Formula & Space group & System & Method & Remark & Result \\
\hline
Cl-terminated Si(001)-(2×1) & - & reaction AsH3(g) + Cl* → AsH2* + HCl(g) (exchange with a surface group; the two bonds swap partners) at a surface Si atom, 2.36 nm² cell & RPBE//r2SCAN+rVV10 & not checked against measurements & pre-reaction adsorption energy (negative = energetically favorable) 0.09 eV; final-state energy with the by-product desorbed, referenced to the isolated reactants 0.44 eV; E(adsorbed products before desorption) − E(separated reactants) 1.42 eV \\
(31$\bar{4}$0) 180° domain wall in wurtzite BN & - & an IDB* with a kink every 3½ cells, whose step moves those kinks & r2SCAN+rVV10 & not checked against measurements; small changes of the gap are unreliable & calculated E$_g$ (of a single domain, on the supercell's k-mesh) 5.78 eV; calculated E$_g$ (with the walls, on the supercell's k-mesh) 5.73 eV; valence band maximum referenced to the monodomain VBM -0.01 eV; conduction band edge relative to a single domain's -0.06 eV \\
the reaction Co(CH2CHCH2)(CO)3(g) + 2 SiH4(g) → CoSi2(s) + 3/2 C2H2(g) + 3 CO(g) + 5 H2(g) & - & - & ωB97M(2) with measured sublimation enthalpies and rev-vdW-DF2's formation energy of the solid & the same calculation in ωB97M-V missed its lab check & enthalpy change of the reaction at 298 K 5.02 eV \\
Al$_2$O$_3$ (amorphous) & - & reaction Al-O + H2 → Al-H + H-O of one molecule with one Al-O bond, at one 1.72 Å bond picked for a low transition state, with the attacked Al bonded to 4 O, and the leaving O to 3 Al at angles of 127° and 148° to the bond & r2SCAN+rVV10 & not checked against measurements; a learned potential made the glass; other bonds change too; the search is unsure in glasses with a metal; includes a lasting rearrangement of the glass & insertion energy of the intact molecule from the gas phase to a site beside the bond in the empty glass 0.29 eV \\
α-cristobalite SiO$_2$(101) with 4.9 Q³ silanols/nm² & - & C atom (in a molecule with no bond to the surface; bonded to 2 H and 2 C; one of 2 alike) of intact adsorbed BuOH, coverage 0.61 per nm² & PBEsol ΔSCF on r2SCAN+rVV10 geometries & its lab check passed, but had no case like this & E$_B$(C 1s) (adsorbate-free surface E$_{vac}$ = 0, calibrated to one experimental line) 290.27 eV \\
gaseous FeF & - & - & ωB97M-V//PBE0-D3(BJ) & a ground state's spin is unsure & energy of the broken-symmetry quartet relative to the sextet 2.1 kJ/mol \\
clean Si(001)-2x1, one P in the nearest non-bonded like site of the top layer & - & reaction BH3(g) → BH2* + H* (dissociative adsorption) at the two atoms of one dimer (bare Si and bare Si), 2.36 nm² cell & RPBE//r2SCAN+rVV10 & not checked against measurements & ΔE$_{ads}$ before reaction (negative if bound) -1.68 eV; ΔE$_{rxn}$ from the separated reactants to the product -1.68 eV \\
Ru(0001), with a quarter layer of O in hcp hollows (2×2) & - & C atom (bonded to 3 H and C) of intact adsorbed BuNH2, coverage 0.99 per nm² & r2SCAN on r2SCAN+rVV10 geometries & the hole is probably overscreened in this small cell & Bader atomic charge q(C) in the core-hole final state, hole charge counted -1.11 e; Bader electrons gained by the adsorbate upon core-hole creation (overestimates the charge transfer) 0.25 \\
Al & Fm$\bar{3}$m & Mo$_{\mathrm{Al}}$, 108-site supercell & r2SCAN & - & Bader charge on Mo -1.97 e; d$_{min}$(Mo-Al) 2.78 Å; Mo off-site displacement 0.00 Å; number of nearest neighbors of the Mo atom 12; Ω$_{rel}$ -3.6 Å^3; isotropic elastic dipole P$_{iso}$ -2.1 eV \\
gas-phase ligand exchange Pt(acac)2 + Si2H6 → PtH(acac) + CH3C(O)CHC(CH3)OSiH2SiH3 & - & acac: acetylacetonate & PBE0-D3(BJ)//ωB97X-D3(BJ) & not checked against measurements & H(products) − H(reactants) at 298 K 134.0 kJ mol⁻¹ \\
one yttrium atom on a suspended hexagonal BN single layer containing a double vacancy & - & - & HSE06+rVV10 on r2SCAN+rVV10 geometries & not checked against measurements; leaving the opening costs more & penetration barrier through the sheet from the landing site 2.10 eV \\
monoclinic HfO$_2$ & P2$_1$/c & nearest-neighbor Si$_{\mathrm{Hf}}$–O$_{\mathrm{i}}$ pair, charge -2, at a 3-fold site of O, C1 symmetry & HSE06 at r2SCAN's lattice & - & average distance between the defect Si atom and 4 neighboring O atoms 1.657 Å; average distance between the defect O atom and 2 neighboring Hf atoms 2.050 Å \\
ZrO$_2$:Mg,Mo (3.12 and 3.12 cat%, respectively) in the monoclinic P21/c phase & - & stress-free, one quasi-random Zr30MgMoO64 cell & r2SCAN+rVV10 & - & lattice angle β 99.0 °; V per cation 34.82 Å^3 \\
Ir(001)/w-AlN(0001)/Ir(001) capacitor in short circuit & - & 8 cation planes thick, fcc Ir strained to fit the film, abrupt single-domain model & TASK on r2SCAN+rVV10 geometries & the same calculation in r2SCAN+rVV10 missed its lab check; includes any change in the interface's bonding & switching-induced shift of the electron injection barrier (P away from minus toward the electrode) -0.59 eV \\
RuAl(110) (clean surface) & - & C atom (in C8H12Pt; bonded to 3 C) of reacted Pt(MeCp)Me3 (split into C8H12Pt (on Al and Ru), CH3 (on Al and Ru) and H (on Ru)), coverage 1.00 per nm² & r2SCAN ΔSCF on r2SCAN+rVV10 geometries & not checked against measurements; other products may be lower & core-level C 1s binding-energy shift (relative to C bonded to 3 C and Pt in gaseous Pt(MeCp)Me3, after adding the adsorbate-free surface's work function) -1.87 eV; initial-state part of the C 1s shift (relative to C bonded to 3 C and Pt in gaseous Pt(MeCp)Me3, after adding the adsorbate-free surface's work function) 0.35 eV; final-state (screening) part of the C 1s shift (relative to C bonded to 3 C and Pt in gaseous Pt(MeCp)Me3, after adding the adsorbate-free surface's work function) -2.22 eV \\
CO overlayer on Mo(321) & - & 1.11 nm² cell & r2SCAN+rVV10//rev-vdW-DF2 & the surface itself rearranges; at best metastable in rev-vdW-DF2; a forced packing, past saturation; lies above a mixture of thinner and denser layers in rev-vdW-DF2 & mean adsorption energy per adsorbate at 18.9 per nm² (negative values mean binding) -1.24 eV \\
gaseous Si(CH2tBu)F3⁻ & - & doublet, anion of: trifluoro(neopentyl)silane & ωB97X-D3(BJ) & the ion is at best metastable & zero-point energy 4.290 eV \\
clean copper (111) surface & - & reaction Ru(dmbd)(CO)3 → Ru(dmbd)(CO)2* + CO* (Ru(dmbd)(CO)3 = tricarbonyl(2,3-dimethylbutadiene)ruthenium) at a full inhibitor layer of acetic acid (bound by AcOH → C2H3O2* + ½ H2; 6.7 per nm²), less one molecule per cell,, 1.48 nm² cell & optB88-vdW//r2SCAN+rVV10 & not checked against measurements; a higher saddle may lie on the way; a surface atom is drawn up, over an unknown barrier; an unconfirmed saddle & transition-state energy relative to the separated reactants 1.41 eV; activation barrier from the adsorbed state 2.19 eV \\
the reaction Ti(NH2)CpCl* → TiCp(NH)Cl* + H* on N/Ti-terminated TiN(100) & - & - & optB88-vdW//rev-vdW-DF2 & the same calculation in rev-vdW-DF2 missed its lab check & energy barrier for the surface reaction from the adsorbed initial state 1.09 eV \\
Sc(MeCp)3 adsorbed on Al/Sc-terminated Al3Sc(111) & - & - & rev-vdW-DF2 & this method missed its lab check & ΔE$_{ads}$ (negative for stable adsorption) -1.63 eV; formation energy, ΔE$_{form}$, using solid Sc, CH$_4$ gas and H$_2$ gas as references 14.56 eV \\
Ga-doped m-ZrO$_2$ (P21/c), 12.5 cat% Ga, with 3.12% compensating O vacancies & - & stress-free, one quasi-random Zr28Ga4O62 cell & r2SCAN & not checked against measurements; the polar phase is strongly distorted & energy relative to the polar orthorhombic Pca2_1 phase -16.5 meV per formula unit \\
Rh(111) with a top layer of composition Rh0.75Ge0.25 & - & - & PBEsol & the added element's arrangement is assumed & E$_{vac}$ − E$_F$ 5.02 eV \\
polar o-ZrO$_2$ with 3.12% of the cations replaced by Mg and 1.56% of the O sites left vacant as compensation & - & (111) film at 0% biaxial strain, one quasi-random Zr31MgO63 cell, single domain, axis 1 the long one and 3 along the polarization as counted from fluorite & PBEsol & not checked against measurements & stiffness coefficient C11 344 GPa; stiffness coefficient C22 363 GPa; stiffness coefficient C33 361 GPa; stiffness coefficient C23 123 GPa; stiffness coefficient C13 108 GPa; stiffness coefficient C12 136 GPa \\
aqueous cleavage of the Ga-O bond of Ga(OH)2(H2O)-OZn(OH)(H2O)2 (a cluster model of an oxide of In, Ga, Zn or Sn, such as IGZO or ITO) by oxalic acid & - & 3 further explicit waters, etchant at 1 mol/L, a path on which the metal first binds the new group & r2SCAN-D4/SMD//B3LYP-D4 & this method missed its lab check; the vibrations don't confirm a saddle; includes the metal's uptake of water; the metal may hold too few waters; forms with a further bridge, which can be much lower, were left out & activation free energy from the separated reactants to the first transition state (Ga–O bond formation) at 25 °C -26.0 kJ mol⁻¹ \\